Q: What does PET-OMat-S (machine-learned potential) give for the zirconium titanium silicide ZrTiSi2 (space group #47) (at 16 GPa)?
A: The cell volume per atom is 15 Å³/atom.

Task: estimate the r²SCAN result for beta-NaS (+2% biaxial strain in the (0001) plane).
Answer: E(ε) − E(0) 3.765 meV atom⁻¹ and mean in-plane normal stress in the tension-positive convention 1.452 GPa

Task: estimate the DFT-LDA result for the cobalt nickel germanide CoNiGe4 (space group #166) (+1% uniaxial strain along [0001], other dimensions held).
Answer: calculated band gap 0.0 eV

Q: What does GW (G₀W₀@PBE) give for ScBiO2Te (space group #107) (-1% biaxial strain in the (110) plane)?
A: The calculated band gap is 1.5 eV.

Task: estimate the GGA-PBE result for GeSiO4 (space group #20) (+1.2% shear strain between [010] and [100]).
Answer: average electron effective mass 0.54 mₑ

Task: estimate the GGA-PBE result for the cobalt vanadium carbide CoV2C2 (space group #58).
Answer: cell length a 6.933 angstrom, unit-cell parameter b 8.574 angstrom and c lattice constant 3.002 angstrom

Q: What does GGA-PBE give for Ge2SiN4 (space group #122)?
A: The cell length a is 6.787 angstrom, the c lattice constant is 6.660 angstrom, the ρ is 4.967 g/cm3, the nearest-neighbor distance averaged over all atoms is 1.784 angstrom, the distance from germanium to the closest atom in its first coordination shell is 1.865 angstrom and the first-shell Ge bond distance (max.) is 1.865 angstrom.

Q: What does GGA-PBE give for the sodium platinum oxide Na2PtO2 (space group #71)?
A: The lowest q = 0 optical phonon frequency ν_opt (minus sign if imaginary) is 120.6 cm⁻¹, the average electronic part of the relative permittivity is 4.452 and the directionally averaged long-wavelength refractive index is 2.110.

Q: What does r²SCAN+D3(BJ) give for In6P3As2Sb (space group #1) (remark: doubtful: it includes the strain energy of another functional's geometry)?
A: The formation energy from the elements is -0.3 eV atom⁻¹.

Task: estimate the PBE+U result for the sodium yttrium iron oxide NaYFe6O8 (space group #148).
Answer: cell volume per atom 12 Å³/atom

Q: What does PET-OMat-S (machine-learned potential) give for the hafnium molybdenum nitride HfMoN2 (space group #187) (remark: without LO-TO splitting)?
A: The highest Γ-point phonon frequency is 496 cm⁻¹.

Q: What does rVV10 give for graphite (C) (space group #194) (+3% biaxial strain in the (0001) plane, other dimensions held) (remark: without LO-TO splitting)?
A: The highest Γ-point phonon frequency is 1358 cm⁻¹.
Experimentally, unstrained C (hexagonal graphite, P63/mmc) has a highest zone-centre phonon of 1588 cm⁻¹ (298 K, E1u mode, infrared-active, infrared reflectance).

Q: What does GGA-PBE give for ErNiGa intermetallic (space group #62)?
A: The cell length a is 6.775 angstrom, the unit-cell parameter b is 4.257 angstrom and the c lattice constant is 7.320 angstrom.

Q: What does GGA-PBE give for Ge2Y2Te5 (space group P-3m1) (remark: doubtful: it includes the strain energy of another functional's geometry)?
A: The formation energy from the elements is -0.8 eV atom⁻¹.

Task: estimate the GGA-PBEsol result for BaSrRuTiO6 (space group #129).
Answer: net magnetization 0.1 Bohr magnetons per atom

Task: estimate the HSE06@PBE result for the strontium lanthanum aluminum oxide SrLaAlO4 (space group #107).
Answer: calculated band gap 5.0 eV

Task: estimate the GGA-PBE result for the gallium aluminum arsenide Ga2Al3As5 (space group #119) (+1.6% biaxial strain in the (001) plane, other dimensions held) (remark: without LO-TO splitting).
Answer: highest Γ-point phonon frequency 362 cm⁻¹

Q: What does PET-MAD-S 1.6 (machine-learned potential) give for LiCu3Sn2 intermetallic (space group #164)?
A: The formation energy from the elements is 0.1 eV atom⁻¹.

Q: What does HSE03 give for KLaHfTiO6 (space group #216) (at 6 GPa)?
A: The calculated band gap is 3.7 eV.

Task: estimate the rev-vdW-DF2 result for the cadmium tin zinc oxide CdSn3Zn2O6 (space group #99).
Answer: formation energy from the elements -1.2 eV atom⁻¹

Q: What does r²SCAN give for the calcium indium silicide CaIn2Si2 (space group #99) (+2% biaxial strain in the (001) plane, other dimensions held)?
A: The density of electronic states g(E) within roughly 0.2 eV on either side of the Fermi level is 0.179 states/eV per atom, the E(ε) − E(0) is 7.546 meV atom⁻¹ and the mean in-plane normal stress in the tension-positive convention is 2.076 GPa.

Task: estimate the MACE-MPA-0+D3(BJ) (machine-learned potential) result for GaB3N2P2 (space group #44) (remark: doubtful: it relaxed to a cell whose proportions differ from the given one's by over 8%; without LO-TO splitting).
Answer: highest Γ-point phonon frequency 1098 cm⁻¹

Q: What does r²SCAN+rVV10 give for HfTa2CN2 (space group #156) (remark: doubtful: it includes the strain energy of another functional's geometry)?
A: The formation energy from the elements is -1.2 eV atom⁻¹.

Task: estimate the PET-OMAD-S (machine-learned potential) result for InB2AlN4 (space group #156).
Answer: lowest q = 0 optical phonon frequency ν_opt (minus sign if imaginary) 59.11 cm⁻¹